compound & space group & theory & result \\
\hline
Cs3MoO3F3 & R3 & hybrid DFT (HSE06) & calculated minimum direct band gap 5.59 eV \\
antifluorite Li2Te & Fm-3m, No. 225 & hybrid DFT (HSE06) & calculated minimum direct band gap 3.98 eV \\
FeF3 & P-62c & r2SCAN+U & calculated minimum direct band gap 3.93 eV \\
KBa4Sb3O & I4/mcm, No. 140 & hybrid DFT (HSE06) & calculated minimum direct band gap 1.70 eV \\
YZnPO & R-3m, No. 166 & hybrid DFT (HSE06) & calculated minimum direct band gap 1.64 eV \\
ZnTh(BO3)2 & I-42d, No. 122 & hybrid DFT (HSE06) & calculated minimum direct band gap 5.98 eV \\
Sr(OH)2 & Pnma & hybrid DFT (HSE06) & calculated minimum direct band gap 6.08 eV \\
KMnCl2 & P4/mmm, No. 123 & r2SCAN+U & calculated minimum direct band gap 2.25 eV \\
BaCrS2 & P4/nmm & r2SCANh & calculated minimum direct band gap 0.77 eV; D_calc 4.28 g/cm³ \\
SrH2SiO4 & I-42d & hybrid DFT (HSE06) & calculated minimum direct band gap 7.47 eV \\